crystal	space group	system	method	result
CuNb2Se6	C2/m	2D sheet, 1 layer thick	optB88-vdW	density of states within about 0.2 eV of the Fermi level 0.373 states/eV per atom
(110)-oriented CaMgLaAg surface	P4mm	t_film = 10.6 Å	hybrid DFT (HSE06)	density of states within about 0.2 eV of the Fermi level 0.710 states/eV per atom
(110)-oriented L21 ScPd2In surface	-	t_film = 6.9 Å	DFT (PBEsol)	density of states within about 0.2 eV of the Fermi level 0.627 states/eV per atom
CoAgAl2	P-3m1	(10-10) surface, 9.8 Å film	DFT (r2SCAN)	density of states within about 0.2 eV of the Fermi level 0.457 states/eV per atom; spin polarisation near the Fermi level -32.51 %; largest spin moment on one atom 1.604 μB